DFT results

## monoclinic Ca2GaMgN3 in Cm, no. 8
r²SCAN results
largest squared coupling factor for thickness-extensional (TE) vibration of a plate: 4.7 %
maximum longitudinal piezoelectric strain coefficient d: 8.9 pC/N
maximum longitudinal piezoelectric stress coefficient: 1.31 C/m2
max. g_33 over all orientations: 42.4 mV m/N
hydrostatic piezoelectric coefficient d_h: 11.4 pC/N
orientation-optimized shear piezoelectric coefficient: 21.6 pC/N

## orthorhombic AuLiS in Fddd, no. 70
r²SCAN results
ρ_calc: 6.85 g/cm^3
E_compound − E_competing phases: -6 meV atom⁻¹
cohesive energy E_c: 3.48 eV atom⁻¹

## orthorhombic SrBr2 (strontium bromide) in Pmn21, no. 31
r²SCAN results
hydrostatic piezoelectric coefficient d_h: 6.5 pC/N
minimum principal piezoelectric strain coefficient for a field along the polar axis: -1.0 pC/N
highest piezoelectric charge constant in shear: 7.5 pC/N
maximum thickness-shear electromechanical coupling coefficient k²: 0.7 %

## ZrPI in Pmmn
r2SCAN+D4 results
minimum energy spacing between the highest and second-highest valence bands near the band edge: 0.26 eV
minimum eigenvalue of the hole effective-mass tensor: 0.10 m0
m_h* along the heaviest direction: 0.98 m0
VB1–VB2 splitting at the VBM: 0.31 eV
average in-plane electron effective mass: 0.57 m0

## tetragonal TaZr in P4/nmm, no. 129
PBEsol results
ρ_calc: 11.37 g/cm^3
Fermi-level density of states: 1.33 per eV per atom

## TaOIBr in C2/m
r2SCAN+rVV10 results
ρ_calc: 6.82 g/cm^3
E_compound − E_competing phases: -2 meV atom⁻¹
cohesive energy E_c: 5.17 eV atom⁻¹

## SnWO4 in I41/a
HSE06 results
formation energy per atom: -1.8 eV atom⁻¹
observed: SnWO4 (phase not stated): formation enthalpy -1163 kJ/mol, or -2.009 eV/atom (298 K)

## monoclinic C5Th3 in C2, no. 5
r2SCAN+rVV10 results
formation energy per atom: -0.4 eV atom⁻¹

## ThP in Fm-3m
r2SCAN+rVV10 results
theoretical E_g: 0.0 eV
observed: band gap 0 eV (rocksalt, metallic, no gap)

## Mg2MnAs2 in P-3m1
r2SCAN+rVV10 results
m_h* along the heaviest direction: 1.46 m0
VB1–VB2 splitting at the VBM: 0.37 eV
minimum energy separation to the next conduction band for states near the CBM: 0.57 eV
minimum energy spacing between the highest and second-highest valence bands near the band edge: 0.23 eV

## SrAuSi in P-6m2
PBEsol results
logarithmic average phonon frequency ω_log: 14.0 meV
defect-free London length λ_L: 49 nm
superconducting coherence length in the clean limit: 746 nm
λ_ep⟨(ħω)²⟩: 171 meV²

## tetragonal GaInSe4Zn in I-4, no. 82
GW (G0W0@r2SCAN) results
theoretical E_g: 2.3 eV

## cubic PdSc in Pm-3m, no. 221
r²SCAN results
ρ(300 K): 11 μΩ cm

## tetragonal Hf3O8Th in P-42m, no. 111
an independent-particle absorption spectrum (r2SCAN, shifted to HSE06's gap) results
remark: by direct transitions alone, 0.67 eV above the indirect gap
photon energy at which the absorption coefficient reaches 1 μm⁻¹: 6.35 eV

## tetragonal AuBaGe3 in I4mm, no. 107
r²SCAN results
theoretical E_g: 0.0 eV

## tetragonal Cl2Li5N in I-4m2, no. 119
r2SCAN+D4 results
mean atomic volume: 14 Å³/atom

## rhombohedral C4MoTa3 in R-3m, no. 166
r²SCAN results
theoretical E_g: 0.0 eV

## cubic CsAlO2 (cesium aluminate) in Fd-3m, no. 227
r²SCAN results
ε_inf: 3.08
lowest zone-center optical phonon frequency: 74 cm⁻¹
highest optical phonon frequency for q → 0 including the nonanalytic term: 920 cm⁻¹

## LaOsSi3 in I4mm
r²SCAN results
theoretical E_g: 0.0 eV

## hexagonal Rh3SZr5 in P63/mcm, no. 193
r²SCAN results
formation energy per atom: -0.9 eV atom⁻¹

## MnAgAs in P4/nmm
r2SCAN+rVV10 results
ρ_calc: 6.96 g/cm^3
E_compound − E_competing phases: 101 meV atom⁻¹
cohesive energy E_c: 3.44 eV atom⁻¹

## trigonal Br2Pb3Sb2Se5 in P-3m1, no. 164
HSE06+D3 results
theoretical smallest direct gap: 0.87 eV
ρ_calc: 6.95 g/cm^3
E_compound − E_competing phases: 46 meV atom⁻¹

## Tl4TiS4 in P-1
r2SCAN+rVV10 results
incompressibility: 22 GPa

## NH4VO3 in Pbcm
HSE06 results
theoretical smallest direct gap: 4.79 eV